Computed values

We ran r²SCAN on a neutral Ru-on-Nb antisite (RuNb) in rhombohedral Al<sub>2</sub>NbRu<sub>4</sub>Ti [R-3m] (32-atom cell, from the pure elements) (remark: doubtful: it includes the strain energy of another functional's geometry) and found that its energy of formation is 2.47 eV.
When a neutral Se vacancy defect (VSe) (next to 3 Mo) in hexagonal MoSe<sub>4</sub>Ta [P-6m2] (under -0.75% of biaxial strain in the (0001) plane, 24-atom cell, from the pure elements) is calculated with PBE+D3(BJ), the energy of formation is 3.35 eV.
When a neutral Y vacancy defect (VY) in cubic P<sub>4</sub>TlY<sub>3</sub>Zn [P-43m] (36-atom cell, from the pure elements) is calculated with PBE, the energy of formation is 6.33 eV.
We ran PBEsol on a neutral Au-on-Ag antisite (AuAg) in cubic AgAuIn [F-43m] (24-atom cell, from the pure elements) and found that its energy of formation is -0.09 eV.
When a neutral S interstitial (S<sub>i</sub>) in trigonal ordered Cd<sub>0.25</sub>Zn<sub>0.75</sub>S [P3m1] (32-atom cell, from the pure elements) is calculated with PBEsol, the energy of formation is 1.83 eV.
We ran PET-OMat-S (machine-learned potential) on a neutral As vacancy defect (VAs) in CuPt-ordered GaP<sub>0.5</sub>As<sub>0.5</sub> [R3m] (28-atom cell, from the pure elements) and found that its energy of formation is 2.20 eV.
When a neutral Ge-on-Zr antisite (GeZr) (8-fold site) in tetragonal GeO<sub>8</sub>Zr<sub>3</sub> [I-42m] (24-atom cell, from the pure elements) is calculated with PET-OMat-S (machine-learned potential), the energy of formation is 8.17 eV.
When a neutral As vacancy defect (VAs) in zinc-blende AsIn (32-atom cell, As-rich) is calculated with PBE, the energy of formation is 2.52 eV.
When a neutral Ta vacancy defect (VTa) in cubic IrNbTa<sub>2</sub> [Fm-3m] (32-atom cell, from the pure elements) is calculated with r²SCAN+rVV10 (remark: doubtful: it includes the strain energy of another functional's geometry), the energy of formation is 3.75 eV.
When a neutral O vacancy defect (VO) (site 3 of 8) in monoclinic ordered Mg<sub>0.5</sub>Zn<sub>0.5</sub>O [Cm] (32-atom cell, from the pure elements) is calculated with PBEsol, the energy of formation is 4.82 eV.
When a neutral Pt-on-Ga antisite (PtGa) in B20 GaPt (32-atom cell, Ga-rich) is calculated with PBE, the energy of formation is 2.86 eV.
We ran PBEsol on a neutral Te vacancy in ZrTe2 [P-3m1] (27-atom cell, Zr-rich) (remark: doubtful: it includes the strain energy of another functional's geometry) and found that its energy of formation is 1.46 eV.
We ran PBEsol on a neutral Si-on-Ta antisite (SiTa) in orthorhombic Si<sub>4</sub>TaTi [F222] (48-atom cell, from the pure elements) and found that its energy of formation is 4.42 eV.
When a neutral Mg vacancy defect (VMg) in trigonal Bi<sub>2</sub>Mg<sub>2</sub>Sr [P-3m1] (30-atom cell, from the pure elements) is calculated with PBEsol, the energy of formation is 2.01 eV.
We ran RPBE on a neutral Pd interstitial in L12 PdAu3 [Pm-3m] (32-atom cell, Au-rich) (remark: doubtful: it includes the strain energy of another functional's geometry) and found that its energy of formation is 5.27 eV.
We ran r²SCAN on a neutral Tl vacancy defect (VTl) in tetragonal AsPd<sub>5</sub>Tl [P4/mmm] (28-atom cell, from the pure elements) and found that its energy of formation is 2.44 eV.
When a neutral Si-on-C antisite (SiC) in orthorhombic CSiSnTa [Pmm2] (32-atom cell, from the pure elements) is calculated with PBE, the energy of formation is -3.95 eV.
We ran PBE on a neutral N vacancy defect (VN) in rhombohedral In<sub>2</sub>NS [R-3m] (28-atom cell, from the pure elements) and found that its energy of formation is -0.74 eV.
We ran SevenNet-0 (machine-learned potential) on a neutral Li interstitial (Li<sub>i</sub>) in monoclinic AlInMg<sub>2</sub>O<sub>10</sub>P<sub>2</sub> [P2<sub>1</sub>] (32-atom cell, from the pure elements) and found that its energy of formation is -1.33 eV.
We ran LDA on a neutral Zr vacancy defect (VZr) (site 1 of 2) in orthorhombic ordered Hf<sub>0.25</sub>Zr<sub>0.75</sub>O<sub>2</sub> [Amm2] (24-atom cell, from the pure elements) (remark: doubtful: it includes the strain energy of another functional's geometry) and found that its energy of formation is 17.78 eV.
When a neutral Cu interstitial (Cu<sub>i</sub>) in hexagonal SeTeW [P6<sub>3</sub>mc] (24-atom cell, from the pure elements) is calculated with rVV10, the energy of formation is 1.82 eV.
We ran r²SCAN on a neutral Nb-on-Al antisite in AlNbO4 [Pbcn] (48-atom cell, from the pure elements) and found that its energy of formation is 3.15 eV.
When a neutral Si vacancy defect (VSi) in orthorhombic PtSi [Pnma] (32-atom cell, Si-rich) is calculated with MACE-MPA-0 (machine-learned potential), the energy of formation is 0.87 eV.
We ran SevenNet-l3i5 (machine-learned potential) on a neutral S vacancy defect (VS) (site 2 of 2) in rhombohedral S<sub>2</sub>SeTeZn<sub>4</sub> [R3m] (32-atom cell, from the pure elements) and found that its energy of formation is 3.58 eV.
We ran revPBE on a neutral Al vacancy in AlP [Pa-3] (32-atom cell, Al-rich) (remark: doubtful: it includes the strain energy of another functional's geometry) and found that its energy of formation is 3.45 eV.
We ran PBEsol on a neutral O interstitial in In2CS [R3m] (28-atom cell, from the pure elements) and found that its energy of formation is -0.50 eV.
When a neutral O vacancy defect (VO) (site 4 of 7) in rhombohedral Mg<sub>3</sub>O<sub>7</sub>Zn<sub>4</sub> [R3m] (42-atom cell, from the pure elements) is calculated with PBE+D3 (remark: doubtful: it includes the strain energy of another functional's geometry), the energy of formation is 5.50 eV.
We ran PET-OMAD-S (machine-learned potential) on a neutral Si vacancy defect (VSi) in tetragonal GeMoSi [I4mm] (27-atom cell, from the pure elements) and found that its energy of formation is 1.82 eV.
We ran SevenNet-l3i5+D3(BJ) (machine-learned potential) on a neutral S vacancy defect (VS) (next to 1 Si and 2 Sn) in monoclinic S<sub>2</sub>Se<sub>2</sub>SiSn [Pm] (24-atom cell, from the pure elements) and found that its energy of formation is 1.03 eV.
We ran PBE+D3(BJ) on a neutral As-on-Sb antisite (site 1 of 2) in Ga5PAs2Sb2 [Cm] (30-atom cell, from the pure elements) (remark: doubtful: it includes the strain energy of another functional's geometry) and found that its energy of formation is -0.60 eV.
When a neutral Ti vacancy in CsTiF3 [Pm-3m] (40-atom cell, from the pure elements) is calculated with PET-OMat-S (machine-learned potential), the energy of formation is -2.56 eV.
When a neutral Nb vacancy defect (VNb) in monoclinic C<sub>4</sub>NbTaTi<sub>2</sub> [P2/m] (32-atom cell, from the pure elements) is calculated with PBE, the energy of formation is 5.94 eV.